DFT results

zinc-blende InP (F-43m, #216), phosphorus–indium divacancy (V_P–V_In), charge 0, atom: P with 3 In at 2.52 to 2.54 Å, 2.2 Å from the defect
functional: r2SCAN ΔSCF
remark: such values missed their lab check, which had only other elements; one k-point can split like atoms by about 0.3 eV
core-level P 2p binding-energy shift (relative to the perfect crystal): -0.63 eV
initial-state part of the P 2p shift (relative to the perfect crystal): -0.61 eV
final-state (screening) part of the P 2p shift (relative to the perfect crystal): -0.02 eV

beta-Si3N4 (P63/m), C on N's site next to P on Si's site, charge 0, on the N site with 3 Si at 1.73 to 1.74 Å, atom: P with 1 C at 1.66 Å and 3 N at 1.69 Å, part of the defect
functional: HSE06 ΔSCF on r2SCAN geometries
remark: such values missed their lab check, which had only other elements
core-level P 2p binding-energy shift (relative to P on Si's site at charge +1): -1.62 eV